Calculated properties

Calculations on aqueous-phase rupture of the Ge–O linkage in Ge(OH)3-OSiH3, a cluster mimicking the oxide on SiGe, by the HF2⁻ anion (4 further explicit waters, etchant at 1 mol/L, associative path) with PBE0-D3(BJ)/SMD//B3LYP-D4 (remark: this method missed its lab check; the change with temperature is unreliable) yield a log10 of the reaction rate per bond in 1/s from the Eyring equation at 80 °C with 1 M etchant of 5.0. Calculations on single V atom on unsupported 1H-phase WSe2 monolayer with a pore left by removing one W and its full shell of six Se with RPBE on r2SCAN+rVV10 geometries (remark: not checked against measurements; the empty opening is metastable; leaving the opening costs more) yield a penetration barrier through the sheet from the landing site of 0.63 eV. With r2SCAN meta-GGA, we obtain for a Ga atom (bonded to 4 O at 1.81 to 1.87 Å) (the 3rd highest in coupling of 3 such) in amorphous oxide with a metal composition of In:Ga:Zn = 1:4:1 (defect-free, quenched sample 6) (remark: such values missed their lab check; a learned potential made the glass) a ⁷¹Ga QCC (C_Q) of -12.3 MHz and a quadrupole asymmetry parameter η of 0.88. Calculations on a gain peak (mostly the O-H stretch of hydrogen-bonded OH bonded to Si; the higher in wavenumber of 2 such) in the infrared difference spectrum (after less before, reacting groups only, field normal to the surface, 20 cm-1 line width) of the step Hf-O-H* + InMe3 → Hf-O-InMe2* + CH4 (earlier: HfCl4 binds at O-H and loses Cl as HCl, then H2O replaces the grafted group's Cl with OH, releasing HCl (three times)) on α-cristobalite SiO2(101) surface with 4.9 single silanol groups per nm² (1.6 nm² cell) with r2SCAN+rVV10 (remark: such values missed their lab check in r2SCAN+rVV10; the product may have lower forms) yield an ω_harm of 3415 cm^-1. Calculations on an O atom (bonded to 3 In; 3.56 Å from the defect) at an O vacancy (charge +2; the missing O was bonded to 1 In, 2 Ga and 1 Zn; nearest metals Zn at 2.4 Å, Ga at 2.5 Å, In at 2.8 Å, Ga at 2.9 Å and Ga at 3.5 Å) in amorphous In-Ga-Zn oxide (In:Ga:Zn = 3:2:1) with r2SCAN meta-GGA (remark: such values missed their lab check; a learned potential made the glass; the sign means little, as η is near 1) yield a C_Q(¹⁷O) of 5.65 MHz and a quadrupole asymmetry parameter η of 0.94. With harmonic transition-state theory on r2SCAN+rVV10//rev-vdW-DF2, we obtain for CoH(PF3)4* → CoH(PF3)3* + PF3* on the Co/Si-terminated CoSi(100) surface with 20.5 preadsorbed Co atoms/nm² (1.56 nm² cell) (remark: the same calculation in rev-vdW-DF2 missed its lab check on clean surfaces' barriers; the energy of spin polarization is rev-vdW-DF2's; it may split as it lands; the path may rise further; only an estimate, as no saddle converged; the slab's lower magnetic state isn't used; may be too fast, as any rise to the separated fragments isn't counted; further bonds break past the saddle) a log10(kf/s⁻¹) at 200 °C of 8.9, a log10(kf/s⁻¹) at 300 °C of 9.6 and a log10(kf/s⁻¹) at 400 °C of 10.1. Calculations on the elementary step AlH(CH3)Cl* → AlH(CH3)* + Cl* on the Al/Cu-terminated η2-CuAl(001) surface, with cell axes ordered b < c < a with rev-vdW-DF2 yield a stretched Al-Cl bond length in the TS geometry (bond breaking) of 3.20 Å, a TS imaginary mode frequency with a frozen slab (absolute value) of 50 cm^-1, a q_ads(TS), net Bader charge of -0.65 e and a change in forward activation energy on including zero-point energy of -0.03 eV. With PBE0-D3(BJ)//ωB97X-D3(BJ), we obtain for the reactant complex of the gas-phase oxidative addition RuCl2(CO)2 + HI → RuHCl2I(CO)2 (singlet) (remark: not checked against measurements) a H − H(separated reactants) at 298 K of -66.1 kJ mol⁻¹. With harmonic transition-state theory on rev-vdW-DF2, we obtain for the elementary step HCHO* ⟶ HCO* + H* on a Ru(0001) surface precovered with trimethylenemethane, C(CH2)3, at 2.9 nm⁻² (1.02 nm² cell, tmm: trimethylenemethane) (remark: this method missed its lab check on clean surfaces' barriers; any barrier to entering the layer is left out) a log10 of the reactive sticking probability at 300 °C, assuming no blocking by the layer of 0.0. Calculations on a complex of F in an interstitial position and C on a lattice site in diamond-cubic germanium (at the measured lattice, charge -1, C2v symmetry, atom: the defect's F, with 4 Ge and 1 C as neighbours) with r2SCAN meta-GGA (remark: the cell may be too small) yield an ωE (stiffest axis, all other atoms clamped) of 242 cm^-1, an Einstein wavenumber along the intermediate principal axis (all other atoms fixed) of 238 cm^-1 and an Einstein wavenumber along the softest principal axis (all other atoms fixed) of 227 cm^-1. Calculations on the reaction Co(PF3)3* → Co(PF3)2* + PF3* on Co/Si-terminated CoSi2(110) with optB88-vdW//rev-vdW-DF2 (remark: the same calculation in rev-vdW-DF2 missed its lab check) yield an activation barrier relative to the adsorbed reactant of 0.79 eV. Calculations on the 12 O atoms (those within 4 Å of the defect) at an O vacancy (charge 0; the missing O was bonded to 2 Ga and 1 Zn; nearest metals Ga at 1.6 Å, Ga at 1.7 Å, Zn at 2.6 Å, Ga at 3.0 Å and Ga at 3.3 Å) in amorphous ternary oxide containing gallium and zinc in a mole ratio of 5 to 1 with r2SCAN meta-GGA (remark: not checked against measurements; a learned potential made the glass) yield a mean initial-state chemical shift in O 1s binding energy with respect to the same sites in the defect-free host of -0.06 eV.